Calculated properties

| formula | symmetry | case | method | remark | result |
|---|---|---|---|---|---|
| MnGa₂S₂Se₂ | C2 | Si_{Ga} defect (site 1 of 2), 1 in 10 | PBEsol+DMFT | - | largest long-lived d-shell local moment in the paramagnetic state 4.776 μB; largest equal-time local magnetic moment of any d shell 4.800 μB |
| VPt3 | P63/mmc | (0001) surface, 6.7 Å film | PBEsol+DMFT | - | largest long-lived d-shell local moment in the paramagnetic state 0.598 μB; largest equal-time local magnetic moment of any d shell 2.035 μB; ratio of the quasiparticle effective mass to the band mass 1.389 |
| ordered Ta₀.₅Nb₀.₅C | P-6m2 | Cr_{Nb} defect, 1 in 8 | PBEsol+DMFT | - | largest long-lived d-shell local moment in the paramagnetic state 1.259 μB; largest equal-time local magnetic moment of any d shell 2.326 μB |
| FeCo₄ | P-3m1 | - | PBEsol+DMFT | - | largest long-lived d-shell local moment in the paramagnetic state 1.638 μB; largest equal-time local magnetic moment of any d shell 2.335 μB |
| CrFePt₆ | P4/mmm | Zn_{Fe} defect, 1 in 4 | PBEsol+DMFT | - | largest long-lived d-shell local moment in the paramagnetic state 3.581 μB; largest equal-time local magnetic moment of any d shell 3.813 μB |
| BaNb₄O₆ | Cmmm | - | PBEsol+DMFT | - | largest long-lived d-shell local moment in the paramagnetic state 0.126 μB; largest equal-time local magnetic moment of any d shell 1.545 μB |
| ZrRuFeSn | F-43m | (110) surface, 8.9 Å film | PBEsol+DMFT | - | largest long-lived d-shell local moment in the paramagnetic state 1.747 μB; largest equal-time local magnetic moment of any d shell 2.291 μB; ratio of the quasiparticle effective mass to the band mass 2.529 |
| L21 TaCo₂Al | - | (110) surface, 6.2 Å film | PBEsol+DMFT | - | largest long-lived d-shell local moment in the paramagnetic state 0.251 μB; largest equal-time local magnetic moment of any d shell 1.438 μB; ratio of the quasiparticle effective mass to the band mass 1.373 |
| LaRuFeP₂ | I-4m2 | (100) surface, 3.9 Å film | PBEsol+DMFT | - | largest long-lived d-shell local moment in the paramagnetic state 1.735 μB; largest equal-time local magnetic moment of any d shell 2.219 μB; ratio of the quasiparticle effective mass to the band mass 3.346 |
| Mo₂CoNi | I4/mmm | - | PBEsol+DMFT | - | largest long-lived d-shell local moment in the paramagnetic state 0.487 μB; largest equal-time local magnetic moment of any d shell 1.760 μB; ratio of the quasiparticle effective mass to the band mass 1.629 |
| Co₂B | I4/mcm | N_{B} defect, 1 in 8 | PBEsol+DMFT | - | largest long-lived d-shell local moment in the paramagnetic state 0.539 μB; largest equal-time local magnetic moment of any d shell 1.540 μB |
| CsMnCl3 | Pm-3m | - | PBEsol+DMFT | - | largest long-lived d-shell local moment in the paramagnetic state 4.864 μB; largest equal-time local magnetic moment of any d shell 4.877 μB |
| ScNi₂Sb | P6₃/mmc | - | PBEsol+DMFT | - | largest long-lived d-shell local moment in the paramagnetic state 0.064 μB; largest equal-time local magnetic moment of any d shell 0.968 μB; ratio of the quasiparticle effective mass to the band mass 1.237 |
| Mg₃MnN₃ | P-3 | - | PBEsol+DMFT | - | largest long-lived d-shell local moment in the paramagnetic state 2.126 μB; largest equal-time local magnetic moment of any d shell 2.546 μB |
| Mn₂AlSi | I4/mmm | (100) surface, 5.6 Å film | PBEsol+DMFT | - | largest long-lived d-shell local moment in the paramagnetic state 3.146 μB; largest equal-time local magnetic moment of any d shell 3.364 μB |
| LiTiIrSn | F-43m | - | PBEsol+DMFT | - | largest long-lived d-shell local moment in the paramagnetic state 0.053 μB; largest equal-time local magnetic moment of any d shell 1.605 μB |
| Fe5SiGe2 | I4/mmm | - | PBEsol+DMFT | - | largest long-lived d-shell local moment in the paramagnetic state 2.279 μB; largest equal-time local magnetic moment of any d shell 2.549 μB |
| ZrNbMn₄ | F-43m | Pb_{Nb} defect, 1 in 4 | PBEsol+DMFT | - | largest long-lived d-shell local moment in the paramagnetic state 0.943 μB; largest equal-time local magnetic moment of any d shell 2.227 μB |
| Mn₅Ga₆ | Immm | - | PBEsol+DMFT | - | largest long-lived d-shell local moment in the paramagnetic state 2.990 μB; largest equal-time local magnetic moment of any d shell 3.274 μB |
| Sr₂MnCu₃As₄ | P-4m2 | P_{As} defect (site 2 of 3), 1 in 16 | PBEsol+DMFT | not the ground state | largest long-lived d-shell local moment in the paramagnetic state 3.734 μB; largest equal-time local magnetic moment of any d shell 3.837 μB |
| Ba3MnNb2O9 | P-3m1 | neutral O vacancy (next to 2 Nb), 30-atom cell | PBEsol+DMFT | - | largest long-lived d-shell local moment in the paramagnetic state 4.801 μB; largest equal-time local magnetic moment of any d shell 4.822 μB |
| RuFeRhGa | F-43m | (110) surface, 8.4 Å film | PBEsol+DMFT | - | largest long-lived d-shell local moment in the paramagnetic state 2.800 μB; largest equal-time local magnetic moment of any d shell 2.970 μB |
| Co₃Zn | P-6m2 | Ni_{Co} defect (next to 12 Co), 8.33% Ni | PBEsol+DMFT | - | largest long-lived d-shell local moment in the paramagnetic state 0.792 μB; largest equal-time local magnetic moment of any d shell 1.614 μB |
| Cr₂Pd₆Ni | Fmmm | (001) surface, 11.6 Å film | PBEsol+DMFT | not the ground state | largest long-lived d-shell local moment in the paramagnetic state 4.212 μB; largest equal-time local magnetic moment of any d shell 4.320 μB |